Simulation summary

Q: What does r2SCAN+D3(BJ)-ATM+SOC give for Hg3Cd5S8 (P3m1) (-3% biaxial strain in the (0001) plane, other dimensions held)?
A: The calculated smallest direct gap is 0.700 eV.

Q: What does GW (G0W0@r2SCAN) give for TiO2 (I-4) (on the lattice of GeO2)?
A: The calculated smallest direct gap is 6.472 eV.
As measured, unstrained TiO2 (anatase, I41/amd) has a smallest direct gap of 3.5 eV.